CuAuSn (I4/mmm, No. 139), (100) surface, t_film = 6.1 Å | DFT-LDA | γ_surf: 1.3 J/m²
AgCu6 (R-3, No. 148), substitutional In impurity at the Ag site (In_Ag), site fraction 1/4 | WC | density of states N(E) averaged over approximately EF ± 0.4 eV: 0.283 states/eV per atom